DFT results

DFT (r2SCAN) gives a Ga atom (with a share of the trapped electrons; neighbours O at 1.82, 1.95 and 1.95 Å; nearest metal Zn at 2.81 Å; 1.39 Å from the defect) at an O vacancy (charge 0; the missing O was bonded to 2 In, 1 Ga and 1 Zn; nearest metals Ga at 1.4 Å, In at 2.0 Å, Zn at 2.5 Å, In at 2.7 Å and Zn at 3.2 Å) in InGaZnO₄ (amorphous) (remark: not checked against measurements; a learned potential made the glass; with the core hole its sign may differ) an initial-state Ga 1s binding-energy shift (relative to its element's mean in the defect-free film) of 0.03 eV and an initial-state Ga 1s binding-energy shift (relative to the same atom without the defect) of -0.04 eV.